r²SCAN+rVV10 gives Sb substituting for Mg in MgVO3 [Cmcm] (1 in 6) a total magnetic moment per cell of 7 Bohr magnetons and a maximum site-projected spin moment of 1.500 Bohr magnetons.
vdW-DF2 gives the (110) face of Co₂PtNi₂Al₅ [P4/mmm, tetragonal] (film thickness 8.0 Å) (remark: doubtful: it includes the strain energy of another functional's geometry) a surface energy per unit area of 1.2 J/m^2.
PET-OMat-S (machine-learned potential) predicts that Zn at the Tl position (Zn_Tl) in KTlSe₃ [Cmc2₁, orthorhombic] (1 in every 8 substituted) has a ΔE_sub of 0.7 eV.
EAM (force field) gives FeCoPt₂ [Pmmm, orthorhombic] an arithmetic mean of the Voigt and Reuss shear moduli of 61.55 GPa, an E_VRH of 169.2 GPa, a VRH Poisson's ratio of 0.374, an isotropic aggregate VP of 4.333 km/s, a vt (polycrystal) of 1.942 km/s and an elastic Debye temperature θD of 278.5 K.
r²SCAN+SOC gives a neutral vacant Zr site (Va_Zr) in Zr₆Ti₁₂O [R3̄m, rhombohedral] (38-atom host supercell) an electronic density of states near the Fermi level (within about 0.4 eV) of 1.098 states/eV per atom.
MACE-MPA-0 (machine-learned potential) predicts that a neutral H interstitial defect (Hᵢ) in Ga₅AlP₃As₃ [P3m1, trigonal] (vs. pure elements, 36 atoms/cell) has a formation energy of 1.2 eV.
HISS gives neutral antisite Sn on the Se sublattice (Sn_Se) in a sheet of InSnSe₃ (30-atom host supercell) a computed largest eigenvalue gap in the neighborhood of the Fermi level of 1.461 eV and a computed occupied-unoccupied gap of 1.461 eV.
r²SCAN predicts that P at the O position (P_O) in Ba₂SnTiO₆ [Fm3̄m, cubic] (P doping level: 16.7%) has a mean distance between the dopant and its 2 nearest neighbours of 2.428 Å and a per-atom volume change ΔV/V0 of 13.42 %.
HSEsol predicts that neutral antisite Co on the Mg sublattice (Co_Mg) in MgCo₆GaC₂ [Fm3̄m, cubic] (40-atom host supercell) has an electronic density of states near the Fermi level (within about 0.4 eV) of 0.256 states/eV per atom, a spin polarisation near the Fermi level of 0.62 % and a maximum site-projected spin moment of 2.487 Bohr magnetons.
SOGGA gives Br substituting for S (site 2 of 4) in Mg3Zn3S4Te2 [P3m1] (1 in 12) (remark: doubtful) a ΔE_sub of 1.0 eV.
r²SCAN gives Mg at the Ba position (Mg_Ba) in cubic barium zirconate [Pm3̄m, cubic] (1 in every 8 substituted) a ΔE_sub of 2.8 eV.
HSEsol predicts that As at the N position (As_N) (site 4 of 4) in Nb₄W₃C₃N₄ [P3m1, trigonal] (As doping level: 25%) has an electronic density of states near the Fermi level (within about 0.4 eV) of 0.199 states/eV per atom.